## monoclinic hafnia in P2$_1$/c, monoclinic, Si dopant on a Hf site complexed with the Cu interstitial (Si$_\text{Hf}$–Cu$_\text{i}$), charge +2, C1 symmetry, atom: the defect's Si, with 5 O and 1 Cu as neighbours
r²SCAN results
highest single-atom vibrational wavenumber with all other atoms frozen: 589 cm^-1
single-atom vibrational frequency along the axis of intermediate stiffness with all other atoms frozen: 535 cm^-1
Einstein-oscillator wavenumber ν̃_E for one atom vibrating along its axis of smallest force constant in an otherwise rigid lattice: 433 cm^-1

## magnesium oxide in Fm$\bar{3}$m, cubic, Al dopant on a Mg site complexed with a Mg vacancy defect (Al$_\text{Mg}$–Vac$_\text{Mg}$), minimum-energy configuration at every charge state
HSE06 results
remark: the supercell may bias an open shell's anisotropy; not checked against measurements
ΔE^f (q = +1, E$_F$ = E$_v$, hydrostatic, ΔV/V$_0$ = -1.5%): -36 meV
ΔE^f (q = +1, E$_F$ = E$_v$, hydrostatic, ΔV/V$_0$ = +1.5%): 27 meV
ΔE$_f$ at -2% biaxial strain in the (001) plane, lowest-energy defect orientation, q = +1, E$_F$ = E$_{VBM}$: -75 meV
ΔE$_f$ at +2% biaxial strain in the (001) plane, lowest-energy defect orientation, q = +1, E$_F$ = E$_{VBM}$: 8 meV
E$_{form}$(ε = -1%) − E$_{form}$(ε = 0), uniaxial σ ∥ [110], q = +1, E$_F$ = E$_V$, lowest-energy orientation: 2 meV
E$_{form}$(ε = +1%) − E$_{form}$(ε = 0), uniaxial σ ∥ [110], q = +1, E$_F$ = E$_V$, lowest-energy orientation: 31 meV

## clean Rh(111) surface, surface Rh atom (bonded to 9 Rh, and to O of the adsorbate; 0.1 Å above the adsorbate-free surface's top heavy atom; one of 2 alike) beside reacted Cr(CO)6 (split into C4CrO4 (on Rh) and 2 × CO (on Rh)), θ = 1.01 nm⁻²
PBEsol ΔSCF on r2SCAN+rVV10 geometries results
remark: its lab check passed, but had no case like this; other products may be lower
Rh 3d5/2 core-level binding energy relative to E$_F$ (calibrated against one experimental peak): 306.92 eV
Rh 3d5/2 binding energy shift relative to the substrate peak: -0.30 eV

## zincblende SiGe in F$\bar{4}$3m, cubic, Cr dopant on a Si site (Cr$_\text{Si}$), an ordered alloy, charge -1, spin 3/2, about C3v symmetry, nucleus: Si with 4 Ge at 2.40 to 2.41 Å, 3.91 Å from the atom with the most spin, mean of 6 alike
DD-PBE0 on HSE06 geometries results
remark: may be spin-contaminated
net spin within the atom's Voronoi cell: -0.010 electrons

## excess oxygen atom in a-Ni$_{50}$Zr$_{50}$, in one cell, at the highest saddle of the easiest endless path, with nearby atoms Ni 1.99, Zr 2.08, Zr 2.21, Zr 2.46, Zr 2.50 Å away
r²SCAN results
remark: a learned potential made the glass
imaginary vibrational frequency of O in the fixed host, lowest of three modes: 173 cm^-1
O vibrational frequency (host atoms fixed, middle of three modes): 234 cm^-1
frequency of the highest of three localized O vibrations with the host held fixed: 482 cm^-1

## Ge–Ge bond breaking in Ge(OGeH$_3$)$_3$–GeH$_3$ by HF$_2$⁻ in aqueous medium, a molecular model of germanium covered by its native oxide, 3 additional explicit H₂O, etchant at 1 mol L⁻¹, associative reaction path
PBE0-D3(BJ)/SMD//B3LYP-D4 results
remark: this method missed its lab check
Gibbs energy change ΔG for forming the prereaction complex from the separated reactants at 25 °C: 18.6 kJ mol⁻¹
ΔG$_{TS1}$ relative to the sum of the isolated reactants (Ge–F bond making, T = 25 °C): 60.4 kJ mol⁻¹
relative Gibbs energy of intermediate 1 (adduct, 25 °C, separated reactants = 0): 39.7 kJ mol⁻¹
G(INT2) − G(separated reactants) at 25 °C (bond broken, new group on the center): 132.7 kJ mol⁻¹
ΔG‡ for H transfer via TS3 measured from the separated reactants at 25 °C: 132.1 kJ mol⁻¹
ΔG of the product complex vs. separated reactants (25 °C): 16.6 kJ mol⁻¹

## polar orthorhombic (Pca21) HfO2 with Y on 3.12% of the cation sites and P on 3.12% of the cation sites, stress-free, one quasi-random Hf30YPO64 cell, uniform polarization reversal with the polar and spacer layers swapping roles
r²SCAN results
remark: not checked against measurements
energy offset of the reversed-polarization state from the starting state, without dopant migration: 3.0 meV per formula unit
P$_s$ = ΔP/2 along the c axis: 42.1 μC/cm2

## gaseous Te(NEtMe)2, name: bis(ethylmethylamido)tellurium
binary-encounter-Bethe (BEB) theory on G0W0 levels//ωB97X-D3(BJ) results
remark: not checked against measurements
total electron impact ionisation cross-section at 50 eV: 27.9 Å²
total electron impact ionisation cross-section at 70 eV: 28.9 Å²
total electron impact ionisation cross-section at 100 eV: 27.7 Å²
total electron impact ionisation cross-section at 200 eV: 21.5 Å²
total electron impact ionisation cross-section at 500 eV: 12.4 Å²
total electron impact ionisation cross-section at 1000 eV: 7.43 Å²

## wurtzite ZnO containing 25 at.% calcium relative to total cations, (0001) film, -2% biaxial strain, one Zn$_{36}$Ca$_{12}$O$_{48}$ SQS
r2SCAN+rVV10 results
remark: not checked against measurements
v$_L$ along c at constant D: 6.19 km/s

## tetragonal rutile tin dioxide, Hg dopant on a Sn site (Hg$_\text{Sn}$), total magnetic moment 1 μB for q = +1 and 2 μB for q = 0
r²SCAN results
remark: one charge would lose its carrier to a band; from an extrapolated curve; such values missed their lab check
ΔE$_{rel}$ at q = +1, initial geometry q = 0: 0.64 eV
Huang–Rhys factor in charge state +1, starting from the geometry of charge state 0: 13

## a-HfO$_2$/a-In$_3$GaZn$_2$O$_8$ stack, added Al atom (bonded to 5 O at 1.77 to 2.06 Å; 2.1 Å into the amorphous HfO2 from the interface) at an O vacancy with 2 Al in place of 2 Hf beside it (charge 0; 1.1 Å into the amorphous HfO2 from the interface) in a stack
HSE06 results
remark: one small model of the interface; includes a wider rearrangement of the stack; atoms move off their sites
IAO atomic charge of aluminum in the electronic ground state: 1.19 e

## amorphous gallium zinc oxide with an atomic Ga:Zn ratio of 1:2, O atom (bonded to 1 Ga and 3 Zn; 2.97 Å from the defect) at an O vacancy (charge +2; the missing O was bonded to 2 Ga and 2 Zn; nearest metals Zn at 2.1 Å, Ga at 2.2 Å, Ga at 2.5 Å, Zn at 2.6 Å and Zn at 3.1 Å)
HSE06 on r2SCAN geometries results
remark: such values missed their lab check; a learned potential made the glass; includes a lasting rearrangement of the glass; the sign means little, as η is near 1
¹⁷O quadrupole coupling C_Q (eQV_zz/h): -3.90 MHz